Computed values

compound & symmetry & functional & remark & formation energy from the elements [eV/atom] \\
\hline
PtGeSi & P4/nmm & SevenNet-0 (machine-learned potential) & - & -0.43 \\
CsMgBeCl5 & P1 & DFT-HSE06 & - & -1.88 \\
HfTaNbC$_{3}$ & P3m1, No. 156 & DFT-PBEsol & - & -0.80 \\
VRuRhPt & Pmmm, No. 47 & DFT (LDA) & - & -0.37 \\
ordered Cd$_{0.5}$Zn$_{0.5}$S$_{0.25}$Se$_{0.75}$ & R3m, No. 160 & DFT-r2SCAN & - & -0.78 \\
CuIn$_{2}$PSe$_{2}$ & I-4m2, No. 119 & DFT-r2SCAN & - & -0.49 \\
Cu$_{5}$SnSb & P4/mmm, No. 123 & DFT-r2SCAN & - & 0.12 \\
A15 V$_{3}$Pb & Pm-3n, No. 223 & PET-OMat-S (machine-learned potential) & - & 0.22 \\
Sr$_{2}$AlTaO$_{6}$ & R-3, No. 148 & MACE-MPA-0+D3(BJ) (machine-learned potential) & - & -3.33 \\
CdSb$_{2}$S$_{4}$ & C2/m, No. 12 & rVV10 & - & -0.48 \\
Ti$_{6}$InSb$_{2}$ & P-62m, No. 189 & SevenNet-l3i5 (machine-learned potential) & doubtful: it relaxed to a cell whose proportions differ from the given one's by over 8% & -0.28 \\
CdIn$_{2}$SnN$_{4}$ & I-42m, No. 121 & PET-OMat-S (machine-learned potential) & - & 0.11 \\
KRbSiF$_{2}$Cl$_{4}$ & Cm, No. 8 & BLYP & doubtful: it includes the strain energy of another functional's geometry & -2.04 \\
Sc$_{2}$RuIr & P4/mmm, No. 123 & DFT-r2SCAN & - & -0.89 \\
ordered Mg$_{0.6}$Zn$_{0.4}$S$_{0.8}$Te$_{0.2}$ & P1, No. 1 & DFT-r2SCAN & - & -1.25 \\
MoRu$_{2}$ & Cmcm, No. 63 & MACE-MPA-0 (machine-learned potential) & - & -0.01 \\
ordered MnCoHf$_{0.5}$Zr$_{0.5}$Si$_{2}$ & C222, No. 21 & PET-OMat-S (machine-learned potential) & - & -0.64 \\
LiMg$_{3}$Zn$_{6}$Al$_{2}$ & R3m, No. 160 & DFT-r2SCAN & - & -0.13 \\
TaAgNiCu & I-4m2 & r²SCAN-L & - & 0.25 \\
Ti$_{3}$MoGe$_{2}$ & P4/mmm, No. 123 & PET-MAD-S 1.6 (machine-learned potential) & - & -0.48 \\
Ti2Ir & I4/mmm & PET-OMat-S (machine-learned potential) & - & -0.71 \\
Sr3BAsO3 & P63/mmc & TPSS & doubtful: it includes the strain energy of another functional's geometry & -2.42 \\
ordered Mg$_{0.75}$Hg$_{0.25}$S & P-43m, No. 215 & PBEsol+D3(BJ) & doubtful: it includes the strain energy of another functional's geometry & -1.19 \\
ordered Mg$_{0.25}$Hg$_{0.5}$Zn$_{0.25}$Te$_{0.25}$S$_{0.75}$ & Cm, No. 8 & DFT-PBEsol & - & -0.56 \\